First-principles data

[SOGGA] Cu4Sb [I4/m]: ΔE_f = 0.04 eV/atom
[DFT (PBEsol)] Ag2SnTe3 [Imm2]: ΔE_f = -0.08 eV/atom
[rSCAN] Ru3Ni2Al5 [P4/mmm]: ΔE_f = -0.71 eV/atom
[BLYP] TiSi4C5 [I-4] (remark: doubtful: it includes the strain energy of another functional's geometry): ΔE_f = -0.22 eV/atom
[AM05] MgZn3Se3Te [P3m1]: ΔE_f = -0.65 eV/atom
[DFT (PBEsol)] CdHg3Sn4S4 [Cm]: ΔE_f = -0.24 eV/atom
[rMS-RPBEl] B4PSb3 [R3m] (remark: doubtful: it includes the strain energy of another functional's geometry): ΔE_f = 0.27 eV/atom
[r2SCAN+D3(BJ)] In2SeS [P2/m]: ΔE_f = -0.71 eV/atom
[DFT (PBEsol)] Ga4AlBP6 [P3m1]: ΔE_f = -0.31 eV/atom
[DFT (PBEsol)] SnN3Cl [P21/m]: ΔE_f = -0.04 eV/atom
[DFT (PBEsol)] Li2MgZnH6 [R3]: ΔE_f = -0.18 eV/atom
[rVV10] HCoO2 [Cmc21]: ΔE_f = -1.17 eV/atom
[DFT (r2SCAN)] Rb2CrH5 [P4/mmm] (remark: not the ground state): ΔE_f = -0.24 eV/atom
[DFT (PBEsol)] Mg2HfTiN4 [P2/m]: ΔE_f = -1.48 eV/atom
[DFT (PBEsol)] LaMg2Zn2 [I4/mmm]: ΔE_f = -0.21 eV/atom
[rVV10] Ti3S2Se4 [P3m1]: ΔE_f = -1.21 eV/atom